First-principles data

| crystal | symmetry | functional | formation energy from the elements [eV/atom] |
|---|---|---|---|
| monoclinic BeCuTl2Cl6 | P2_1/m, No. 11 | r2SCAN+rVV10 | -1.25 |
| cubic CoHgCs2Cl6 | Fm-3m, No. 225 | r2SCAN+rVV10 | -1.55 |
| orthorhombic Cu2KF6 | Ima2, No. 46 | r²SCAN | -2.09 |
| monoclinic TiCrCs2Cl6 | C2/m, No. 12 | r2SCAN+U | -1.95 |